Calculated properties

β-silicon nitride (P6₃/m), substitutional As impurity at the Si site, net spin 1 μB at charge 0 and 0 μB at charge -1, in a metastable form at charge 0
functional: r2SCAN + one-dimensional multiphonon theory with HSE06 coupling
remark: it has rearranged away from the named sites; one charge is never the lowest (negative U); from an extrapolated curve; other routes probably dominate; near or past the s-wave limit, so it only shows fast capture; such values missed their lab check badly, and real capture can be far faster
hole-capture cross section of the -1 charge state at room temperature, direct multiphonon process: 5.1e-14 cm²

F* on Rh(111), the most weakly bound atom of an adsorbed layer of 10.6 F atoms/nm² (6 per cell), with the others left on the surface, most stable site
functional: rev-vdW-DF2
vertical offset of F above the highest atoms of the clean substrate: 1.92 angstrom
nearest F–Rh separation: 1.91 angstrom
distance between F and its nearest F neighbour in the adsorbed layer: 2.95 angstrom
QTAIM charge of F: -0.48 e

isolated Cd⁰–Cs⁰ atom pair, lowest electronic state found, classical scattering by the repulsive part of the potential, by centre-of-mass energy
functional: scalar-relativistic ωB97M-V
remark: not checked against measurements
σ_m at 100 eV: 5.72 Å²
σ_m at 300 eV: 3.66 Å²
σ_m at 1000 eV: 2.09 Å²
σ_m at 3000 eV: 1.12 Å²

reaction IrCl(OH)(g) + e⁻ → Ir(OH)⁺(g) + Cl⁻(g) + e⁻
functional: r2SCAN-D4//ωB97X-D3(BJ)
remark: not checked against measurements
thermochemical threshold E_th(0 K): 9.35 eV

polar orthorhombic (Pca21) ZrO₂ with Co on 6.25% of the cation sites and compensating vacancies on 3.12% of the O sites, stress-free, one quasi-random Zr30Co2O62 cell, lowest unconstrained path found for polarization reversal in 32 formula units
functional: DFT (LDA)
remark: not checked against measurements; its saddle is one of uniform reversal
polarization switching barrier: 16.4 meV per formula unit

O vacancy with 2 added H atoms near the amorphous HfO₂/amorphous InGaZn₄O₇ interface, 0.9 Å into the amorphous InGaZn4O7 from interface 2
functional: DFT-HSE06
remark: one site in one model
net spin magnetic moment in charge state 0: 0.00 μ_B

the gas-phase dissociation MgClI → MgCl + I
functional: ωB97M-V//ωB97X-D3(BJ)
remark: not checked against measurements
BDE at 0 K: 3.38 eV

the reaction Mo(CH2CHCH2)* + O* → Mo(CH2CCH2)* + OH* on Mo(111)
functional: rev-vdW-DF2
remark: this method missed its lab check
E_a relative to separately adsorbed reactants: 1.26 eV

(10-10) surface of AlN with one NH₂ group on each outermost aluminum atom and one hydrogen atom on each outermost nitrogen atom, reaction N-AlMe(OiPr)* + NH2 → N-AlMe(OCMe2)* + NH3 (hydrogen abstraction by a radical; following N-H* + AlMe2(OiPr) → N-AlMe(OiPr)* + CH4; the grafted Al is bonded to one N and one NH2 of the surface), 0.93 nm² cell
functional: rev-vdW-DF2//r2SCAN+rVV10
remark: not checked against measurements; no saddle was found
overall E_a (max. rise from any state to a later state, incl. desorption): 0.27 eV

freestanding (011)-oriented ZrO₂ thin film 6 cation layers thick, cut from the ferroelectric orthorhombic Pca2_1 phase, polar axis c, with 1 × (OH⁻ added on the positive face and H⁺ added on the negative face) per 38 Å² cell
functional: r2SCAN+rVV10
remark: not checked against measurements; sensitive to the arrangement of H; the k-mesh can miss a band edge
ionization energy (IE) of the surface toward which the polarization points: 6.90 eV
ionization energy of the negative polar surface: 5.88 eV
EA of the positively polarized surface: 3.01 eV
electron affinity (negative polarization face): 1.99 eV
theoretical E_gap (counting any surface states): 3.89 eV

gaseous GaF2Cl, name: chlorodifluorogallium
functional: B2GP-PLYP-D3(BJ)//ωB97X-D3(BJ)
vertical ionization potential: 12.84 eV

Ru(EtCp)2 adsorbed on amorphous InGaZnO4 with 6.9 OH per nm², coverage 0.86 per nm², intact
functional: RPBE-D3//r2SCAN+rVV10
remark: not checked against measurements; one small patch, and a learned potential made the glass; the surface is metastable, as it has a lower form
adsorption energy (negative if bound): -1.20 eV

gas-phase dissociative ionization e⁻ + HfCl4(NHMe2) → HfCl3(NHMe2) + Cl⁺ + 2 e⁻
functional: B2GP-PLYP-D3(BJ)//ωB97X-D3(BJ)
remark: not checked against measurements
thermochemical threshold E_th(0 K): 18.07 eV

a-HfO₂ slab with 6.7 surface OH per nm², reaction Ru(tmm)(CO)3 → Ru(tmm)(CO)2* + CO (Ru(tmm)(CO)3 = tricarbonyl(trimethylenemethane)ruthenium) at a full inhibitor layer of acetylacetone (enol) (bound by Hacac + OH* → C5H7O2* + H2O; 3.3 per nm²), 1.19 nm² cell, gas at 10 Pa
functional: transition-state theory on HSE06-D3(BJ)//r2SCAN+rVV10
remark: not checked against measurements; from a constrained structure, not a true saddle; one patch of a glass that a learned potential made; with estimated vibrations
log10[k(250 °C)/s⁻¹] for the adsorbed precursor state reacting: -28.0

gaseous TiMeF2⁻, triplet, anion of: difluoro(methyl)titanium
functional: ωB97X-D3(BJ)
remark: a ground state's spin is unsure
ZPE correction: 0.987 eV
lowest harmonic wavenumber ν̃_min: 55 cm^-1
highest harmonic frequency ω_max: 3040 cm^-1

gas-phase reaction SnCl4(PMe3) → SnCl4 + PMe3
functional: PBE0-D3(BJ)
remark: not checked against measurements
bond dissociation enthalpy at 298 K: 95.0 kJ mol⁻¹
ΔrS(298 K, 1 bar): 158 J/(mol K)

monoclinic (P21/c) Hf0.75Zr0.25O2 with Al on 12.5% of the cation sites and compensating vacancies on 3.12% of the O sites, stress-free, one quasi-random Hf21Zr7Al4O62 cell
functional: r2SCAN+rVV10
average Bader charge of Al: 2.59 e
average Bader charge of Hf: 2.72 e
average Bader charge of Zr: 2.68 e
average Bader charge of O: -1.39 e

reaction of Al(N(CH₃)₂)2* with TiBr₄* to form Al(N(CH₃)₂)2Br* and TiBr₃* on Al-terminated Al₃Ti(110)
functional: harmonic transition-state theory on RPBE//rev-vdW-DF2
remark: the program warned about an electronic state
log10 of the forward rate coefficient in s⁻¹ per surface site at 200 °C, for unit coverages of the reactants: 5.4
log10 of the forward rate coefficient in s⁻¹ per surface site at 300 °C, for unit coverages of the reactants: 6.6
log10 of the forward rate coefficient in s⁻¹ per surface site at 400 °C, for unit coverages of the reactants: 7.4
lg(k_rev/s⁻¹) at 300 °C, site-normalised, unit coverages: 6.4

aqueous cleavage of the Si-N bond of Si(NH2)2(OH)-NHSiH3 (a cluster model of silicon nitride) by water (helped by NH4⁺), 3 further explicit waters, etchant at 1 mol/L, associative path
functional: ωB97M-V/C-PCM//B3LYP-D4
remark: this method missed its lab check; ωB97M-V's Si-N barriers are far below those from measured etch rates
Gibbs free energy of activation ΔG‡ at 25 °C for the greatest climb from the reactants or any previously reached minimum: 49.1 kJ mol⁻¹
base-10 logarithm of the per-bond Eyring rate in s⁻¹ at 25 °C and an etchant concentration of 1 mol L⁻¹: 4.2

hydroxylated β-Ga₂O₃(010) (initially 5.8 terminal and 5.8 bridging OH/nm²) with 0.7 OH/nm² replaced by Cl, 1.37 nm² cell
functional: rev-vdW-DF2//r2SCAN+rVV10
vacuum level shift relative to the unmodified surface, referenced to the electrostatic potential deep in the slab: 0.31 eV

Si₃N₄-covered Si(111), N atom (bonded to 2 Si at 1.65 to 1.67 Å with an angle of 120°; 0.0 Å from the defect's centre; 0.8 Å into the amorphous Si3N4 from the interface) at an N dangling bond (backed by two Si) (charge -1; 0.8 Å into the amorphous Si3N4 from the interface) in a stack
functional: DFT-HSE06
remark: one small model of the interface
q_IAO(N) in the ground state: -1.17 e

gas-phase DEA reaction GeCl₂Br₂ + e⁻ → GeCl₂Br⁻ + Br
functional: PBE0-D3(BJ)//ωB97X-D3(BJ)
remark: not checked against measurements
thermochemical threshold E_th(0 K): -0.64 eV

cubic copper (Fm-3m), (100) cleavage through a layer of substitutional Sn on Cu sites, 3.92 Sn per nm² or 1 per 4 primitive cells of the plane, neutral cell, cut between atomic planes 1.79 Å apart
functional: r2SCAN+rVV10 on r2SCAN geometries
remark: not checked against measurements
relaxed W_sep (total for the two surfaces): 3.09 J m⁻²

surface reaction Al(CH₃)₂ClF_ads → Al(CH₃)₂Cl_ads + F_ads on IrAl(110), Al/Ir termination
functional: rev-vdW-DF2
remark: this method puts whole depositions too far uphill
ΔE_rxn (species adsorbed separately): 0.36 eV

interstitial F in amorphous In-Ga-Zn oxide (In:Ga:Zn = 1:3:6), at a site where it rests at charge -1 as a fluoride ion, with F bonded to Ga at 1.95 Å, Zn at 2.21 Å, Zn at 2.33 Å, Fermi level at the conduction band minimum, against ½F2
functional: DFT-r2SCAN
remark: a learned potential made the glass; not checked against measurements; one site in one model
formation energy of the defect in the -1 charge state: -3.47 eV

InMe3 adsorbed on α-cristobalite SiO2(101) with 4.9 single silanols per nm², coverage 0.61 per nm², intact
functional: RPA+rSE@PBEsol//r2SCAN+rVV10
remark: not checked against measurements
adsorption energy (negative if bound): -0.78 eV

fully passivated Si(100)-2×1 with one OH on each dimer atom along one side of the row and one H on each along the other, band of the rock of CH2 bonded to C and N (mixed with the rock of CH3 bonded to C; rock of CH3 bonded to N; the higher in wavenumber of 2 such; one mode per cell) at the reacting site after the step O-H* + Hf(NEtMe)4 → O-Hf(NEtMe)3* + HNEtMe, 1.2 nm² cell
functional: rev-vdW-DF2
remark: not checked against measurements; the product may have lower forms
IR band intensity per simulation cell (electric field along the surface normal): 0.1 km/mol

gas-phase abstraction Ir(MeCp)(cod) + H → Ir(cyclo[C(CH2)CHCHCHCH])(cod) + H2, cod: 1,5-cyclooctadiene
functional: ωB97M-V//ωB97X-D3(BJ)
remark: this method missed its lab check on transition metals' reaction enthalpies
enthalpy of reaction at 298 K: -44.4 kJ mol⁻¹
Gibbs free energy of reaction at 100 °C and 1 bar: -50.5 kJ mol⁻¹
Gibbs free energy of reaction at 200 °C and 1 bar: -52.4 kJ mol⁻¹
Gibbs free energy of reaction at 300 °C and 1 bar: -54.4 kJ mol⁻¹
Gibbs free energy of reaction at 400 °C and 1 bar: -56.4 kJ mol⁻¹

monoclinic HZO (Pc), substitutional Zn impurity at the Hf site, polar orthorhombic phase, Hf and Zr in alternate (001) planes, charge -2, atom: O with 1 Zn at 2.10 Å, 2 Zr at 2.13 to 2.22 Å and 1 Hf at 2.21 Å, 2.1 Å from the defect
functional: PBEsol ΔSCF on r2SCAN geometries
remark: such values missed their lab check
O 1s core-level shift relative to the same site in the perfect crystal: -0.63 eV
O 1s core-level shift with respect to the site-averaged pristine bulk value: -0.41 eV

rhombohedral lithium niobate (R3c), LiNbO3-type structure, in hydrostatic tension
functional: DFT-r2SCAN
hydrostatic tensile stress at a mean linear strain of 0.8%: 2.53 GPa
hydrostatic tensile stress at a mean linear strain of 2%: 5.58 GPa
hydrostatic tensile stress at a mean linear strain of 4%: 8.78 GPa

V_O near the a-Al₂O₃/a-In₃GaZn₂O₈ interface, 1.3 Å into the amorphous In3GaZn2O8 from interface 1
functional: DFT-HSE06
remark: one site in one model; shallow levels aren't counted; a nearby site is lower; a lower state of another sort isn't counted; a lower structure may be missing
q for E_VBM ≤ E_F ≤ E_CBM in a-In₃GaZn₂O₈: 2 e

a-InGaZnO (In:Ga:Zn = 2:2:1), In atom (with a share of the trapped electrons; neighbours O at 2.06, 2.13 and 2.32 Å; nearest metal In at 2.83 Å; 2.84 Å from the defect) at interstitial H (charge -1; as a hydroxyl; nearest metals Ga at 2.4 Å, Zn at 2.4 Å, Ga at 2.6 Å, In at 2.8 Å and Zn at 2.9 Å)
functional: LAK ΔSCF on r2SCAN geometries
remark: not checked against measurements; a learned potential made the glass; it may ionize in a larger cell; metals trap two of the electrons, and in HSE06 such forms are almost never as stable as charge +1; without the cell's charged background, about 0.2 eV higher per unit of positive charge
In 3d binding energy relative to the average for indium in the defect-free film: -0.59 eV